Task: estimate the DD-PBE0 + transition-state theory with r2SCAN prefactors result for molecular H2 at an interstitial site in a-In-Ga-O (In:Ga atomic ratio 1:2) (averaged over void-adjacent sites) (remark: a learned potential made the glass; not checked against measurements).
Answer: log10 of the per-second rate of H2 relocation over the lowest barrier, 0 charge state, 100 °C -0.2, log10 of the per-second rate of H2 relocation over the lowest barrier, 0 charge state, 250 °C 3.3 and log10 of the per-second rate of H2 relocation over the lowest barrier, 0 charge state, 400 °C 5.3